DFT results

1. a shorted capacitor of polar (Pca21) Hf0.5Zr0.5O2 (001) on Ti-ended TiN(111) and under W(110), 8 cation planes thick, ordered alloy, rock-salt TiN and bcc W strained to fit the film, abrupt single-domain model, polarization counted from cubic fluorite, at the top electrode: LDA on r2SCAN+rVV10 geometries (remark: the same calculation in r2SCAN+rVV10 missed its lab check; includes any change in the interface's bonding) change in the electron barrier on polarization switching (pointing away from the electrode minus toward it) -0.56 eV
2. amorphous phase of In-Ga-Zn-O with 4:1:1 cation stoichiometry, In atom (bonded to 6 O; 3.52 Å from the defect) at an O vacancy with one H 3.2 Å away (charge -1; as H on metal; the missing O was bonded to 2 In, 1 Ga and 1 Zn; the metals nearest to the vacant site are Ga at 1.5 Å, In at 1.9 Å, In at 2.1 Å, Ga at 3.7 Å and In at 3.8 Å): DFT (r2SCAN) (remark: such values missed their lab check, which had only other elements; a learned potential made the glass; it may ionize in a larger cell; metals trap two of the electrons, and in HSE06 such forms are almost never as stable as charge +1; includes a lasting rearrangement of the glass) quadrupole coupling C_Q of ¹¹⁵In 96 MHz, field-gradient asymmetry η 0.42